crystal	space group	system	method	work function [eV]
orthorhombic HfPt3Pd4(010) surface	Immm	t_film = 8.0 Å	rev-vdW-DF2	5.12